{"compound": "Ta2AlC", "space_group": "R3m", "method": "r2SCAN meta-GGA", "permittivity at 633 nm (ε1)": 8.6, "permittivity at 633 nm (ε2)": 18}
{"compound": "TiRu3P2", "space_group": "Pmc21, #26", "method": "r2SCAN meta-GGA", "permittivity at 633 nm (ε1)": 9.4, "permittivity at 633 nm (ε2)": 35}
{"compound": "BaAg4Zn2", "space_group": "I4/mmm", "method": "r2SCAN meta-GGA", "permittivity at 633 nm (ε1)": -9.7, "permittivity at 633 nm (ε2)": 21}
{"compound": "HfTeSe", "space_group": "P3m1, #156", "method": "r2SCAN+rVV10", "permittivity at 633 nm (ε1)": -3.3, "permittivity at 633 nm (ε2)": 20}
{"compound": "YIrSb", "space_group": "Pnma", "method": "r2SCAN meta-GGA", "permittivity at 633 nm (ε1)": 2.1, "permittivity at 633 nm (ε2)": 12}
{"compound": "Sc2RuSi2", "space_group": "P4/mbm, #127", "method": "r2SCAN meta-GGA", "permittivity at 633 nm (ε1)": 8.4, "permittivity at 633 nm (ε2)": 20}
{"compound": "Sr2Pd4Ga3Sb", "space_group": "P-4m2, #115", "method": "r2SCAN meta-GGA", "permittivity at 633 nm (ε1)": -13, "permittivity at 633 nm (ε2)": 12}
{"compound": "TiMnPtGa", "space_group": "F-43m, #216", "method": "r2SCAN meta-GGA", "permittivity at 633 nm (ε1)": 11, "permittivity at 633 nm (ε2)": 25}
{"compound": "Ti2Pd3Cu4", "space_group": "C2/m, #12", "method": "r2SCAN meta-GGA", "permittivity at 633 nm (ε1)": 7.1, "permittivity at 633 nm (ε2)": 26}
{"compound": "MgSnN", "space_group": "C2/m, #12", "method": "r2SCAN+rVV10", "permittivity at 633 nm (ε1)": -3.5, "permittivity at 633 nm (ε2)": 5.8}
{"compound": "Ac4SiS3", "space_group": "I4/mmm, #139", "method": "r2SCAN+rVV10", "permittivity at 633 nm (ε1)": 0.75, "permittivity at 633 nm (ε2)": 5.7}
{"compound": "La4CSeS2", "space_group": "P2/m, #10", "method": "r2SCAN+rVV10", "permittivity at 633 nm (ε1)": 1.3, "permittivity at 633 nm (ε2)": 3.9}
{"compound": "Sr2MgZn3In4", "space_group": "P-4m2, #115", "method": "r2SCAN meta-GGA", "permittivity at 633 nm (ε1)": -3.9, "permittivity at 633 nm (ε2)": 23}
{"compound": "Sc5Te6", "space_group": "C2/m, #12", "method": "r2SCAN+rVV10", "permittivity at 633 nm (ε1)": 6.3, "permittivity at 633 nm (ε2)": 4.5}
{"compound": "Y3Zn8In", "space_group": "R3m, #160", "method": "r2SCAN meta-GGA", "permittivity at 633 nm (ε1)": -16, "permittivity at 633 nm (ε2)": 23}
{"compound": "thallium monosulfide", "space_group": "R-3m, #166", "method": "r2SCAN+rVV10", "permittivity at 633 nm (ε1)": 6.6, "permittivity at 633 nm (ε2)": 8.5}
{"compound": "ZrPd8Al2", "space_group": "C2/m, #12", "method": "r2SCAN meta-GGA", "permittivity at 633 nm (ε1)": 0.06, "permittivity at 633 nm (ε2)": 21}
{"compound": "Dy5Au2Bi", "space_group": "I4/mcm, #140", "method": "r2SCAN meta-GGA", "permittivity at 633 nm (ε1)": -2.3, "permittivity at 633 nm (ε2)": 13}
{"compound": "Mg4PtSn3", "space_group": "P4/mmm", "method": "r2SCAN meta-GGA", "permittivity at 633 nm (ε1)": -25, "permittivity at 633 nm (ε2)": 14}
{"compound": "Mg2Rh3Sn", "space_group": "Cmmm, #65", "method": "r2SCAN meta-GGA", "permittivity at 633 nm (ε1)": -2.1, "permittivity at 633 nm (ε2)": 19}
{"compound": "MgZr2Rh3", "space_group": "P4/mmm, #123", "method": "r2SCAN meta-GGA", "permittivity at 633 nm (ε1)": -0.32, "permittivity at 633 nm (ε2)": 15}
{"compound": "MgZr3N", "space_group": "C2/m", "method": "r2SCAN meta-GGA", "permittivity at 633 nm (ε1)": 0.46, "permittivity at 633 nm (ε2)": 21}
{"compound": "Rh6In2Sn3B2", "space_group": "P-62m, #189", "method": "r2SCAN meta-GGA", "permittivity at 633 nm (ε1)": -0.96, "permittivity at 633 nm (ε2)": 18}
{"compound": "La2MgAl7", "space_group": "P-4m2, #115", "method": "r2SCAN meta-GGA", "permittivity at 633 nm (ε1)": -2.0, "permittivity at 633 nm (ε2)": 27}
{"compound": "Ca3Mg3Zn2", "space_group": "P-62m, #189", "method": "r2SCAN meta-GGA", "permittivity at 633 nm (ε1)": -15, "permittivity at 633 nm (ε2)": 8.1}
{"compound": "Ba2MgAu3Sn4", "space_group": "P-4m2, #115", "method": "r2SCAN meta-GGA", "permittivity at 633 nm (ε1)": 1.1, "permittivity at 633 nm (ε2)": 15}
{"compound": "InTiS2", "space_group": "C2/m, #12", "method": "r2SCAN meta-GGA", "permittivity at 633 nm (ε1)": 2.1, "permittivity at 633 nm (ε2)": 11}
{"compound": "Ag6Ga2Al3", "space_group": "R-3m, #166", "method": "r2SCAN meta-GGA", "permittivity at 633 nm (ε1)": -21, "permittivity at 633 nm (ε2)": 18}
{"compound": "Bi2Ge3S6", "space_group": "R3m, #160", "method": "r2SCAN+rVV10", "permittivity at 633 nm (ε1)": 16, "permittivity at 633 nm (ε2)": 15}
{"compound": "Hg4InBr", "space_group": "P-1, #2", "method": "r2SCAN meta-GGA", "permittivity at 633 nm (ε1)": 6.4, "permittivity at 633 nm (ε2)": 23}
{"compound": "LaPd6Ga4", "space_group": "P-6m2, #187", "method": "r2SCAN meta-GGA", "permittivity at 633 nm (ε1)": -2.2, "permittivity at 633 nm (ε2)": 18}
{"compound": "Y2Ni3Si", "space_group": "P63/mmc", "method": "r2SCAN meta-GGA", "permittivity at 633 nm (ε1)": 2.1, "permittivity at 633 nm (ε2)": 21}